First-principles data

Formula & System & Method & Remark & Result \\
\hline
P42/mnm SnO$_2$ with [Sb_Sn] = 1.7×10²¹ cm⁻³ (6.25% of Sn sites) & periodic charge-neutral doping, pristine r2SCAN lattice constants, SOC not included & TASK on r²SCAN geometries & not checked against measurements & dopant scattering potential for electrons (rms matrix element times cell volume, between states 0.82 Å⁻¹ apart and 1.90 eV from the band edge) 120 eV Å³ \\
Sc-substituted InGaZnO$_4$ (R3m, 25% of the Zn sublattice, 3.1×10²¹ cm⁻³) & ordered uncharged dopants in a crystal with separate gallium and zinc layers, r2SCAN-optimized lattice of the undoped material, spin-orbit effects ignored & LAK on r²SCAN geometries & not checked against measurements & dopant scattering potential for electrons (rms matrix element times cell volume, between states 1.12 Å⁻¹ apart and 2.69 eV from the band edge) 13 eV Å³ \\
SnO2 (P42/mnm) with Ta on 6.25% of the Sn sites (1.7×10²¹ cm⁻³) & periodic array of neutral dopants, at the undoped r2SCAN lattice, no spin-orbit coupling & TASK on r²SCAN geometries & not checked against measurements; dopant states pin the Fermi level, so the carrier count is an estimate & dopant scattering potential for electrons (rms matrix element times cell volume, between states 0.82 Å⁻¹ apart and 1.90 eV from the band edge) 40 eV Å³ \\
beta-Ga$_2$O$_3$ (C2/m) containing 1.6×10²¹ bromine atoms per cubic centimeter in place of 2.78% of its oxygen atoms & periodic array of neutral dopants, site beside 3 Ga (1 of them tetrahedral), at the undoped r2SCAN lattice, no spin-orbit coupling & TASK on r²SCAN geometries & not checked against measurements; forms that distort the whole host were lower & dopant scattering potential for electrons (rms matrix element times cell volume, between states 0.67 Å⁻¹ apart and 1.21 eV from the band edge) 69 eV Å³ \\
tantalum-doped In$_2$O$_3$ (Ia-3) containing 9.5×10²⁰ cm⁻³ of substitutional Ta_In (3.12% of that sublattice) & charge-neutral periodic doping, site bonded to 6 oxygen atoms, cell fixed to the undoped r2SCAN lattice, dopant site symmetry 2, no spin-orbit interaction & r2SCAN & not checked against measurements; another form is close in energy, and other methods may prefer it & dopant scattering potential for electrons (rms matrix element times cell volume, between states 0.62 Å⁻¹ apart and 1.21 eV from the band edge) 26 eV Å³ \\
Si (Fd-3m) with Sn on 1.85% of the Si sites (9.2×10²⁰ cm⁻³) & periodic array of neutral dopants, at the undoped r2SCAN lattice, no spin-orbit coupling & r2SCAN & not checked against measurements & dopant scattering potential for electrons (rms matrix element times cell volume, between states 1.09 Å⁻¹ apart and 0.14 eV from the band edge) 7 eV Å³ \\
SiGe (F-43m) with Sn replacing 3.12% of the Si atoms (7.3×10²⁰ cm⁻³) & atomically ordered alloy, neutral dopants on a regular lattice, r2SCAN cell of the dopant-free crystal, SOC off & HSE06 on r²SCAN geometries & not checked against measurements & dopant scattering potential for electrons (rms matrix element times cell volume, between states 0.57 Å⁻¹ apart and 0.04 eV from the band edge) 18 eV Å³ \\
3C-SiC (F-43m) containing 1.5×10²¹ cm⁻³ of substitutional Ge_C (3.12% of the C sublattice) & periodic charge-neutral doping, pristine r2SCAN lattice constants, SOC not included & LAK on r²SCAN geometries & not checked against measurements & dopant scattering potential for electrons (rms matrix element times cell volume, between states 1.44 Å⁻¹ apart and 0.00 eV from the band edge) 70 eV Å³ \\